Al8Pd4Ba (space group I4/mmm) was studied in DFT (r2SCAN), where its electrons per atom (filled shells, Ba 5p) equals 5.9, its band centre from the Fermi level (filled shells, Ba 5p) equals -13.04 eV, its electrons per atom (filled shells, Pd 4d) equals 9.3, its band centre from the Fermi level (filled shells, Pd 4d) equals -3.88 eV, its electrons per atom (filled shells, Al 3p) equals 2.2 and its band centre from the Fermi level (filled shells, Al 3p) equals -3.59 eV.
Within DFT (r2SCAN), Cu3PdSr3 (space group C2/m) is found to have an electrons per atom (filled shells, Pd 4d) of 9.7, a band centre from the Fermi level (filled shells, Pd 4d) of -2.84 eV, an electrons per atom (filled shells, Cu 3d) of 9.9 and a band centre from the Fermi level (filled shells, Cu 3d) of -2.82 eV.
Ga3Ir4Cr (space group P4/mmm) was studied in DFT (r2SCAN), where its electrons per atom (filled shells, Ga 4p) equals 2.2 and its band centre from the Fermi level (filled shells, Ga 4p) equals -5.35 eV.
Within r2SCAN+rVV10, GaPbRbSe3 (space group Cmcm) is found to have an electrons per atom (filled shells, Rb 4p) of 6.0, a band centre from the valence band top (filled shells, Rb 4p) of -11.18 eV, an electrons per atom (filled shells, Pb 6s) of 2.0, a band centre from the valence band top (filled shells, Pb 6s) of -7.08 eV, an electrons per atom (filled shells, Pb 6p) of 1.5 and an electrons per atom (filled shells, Ga 4s) of 1.1.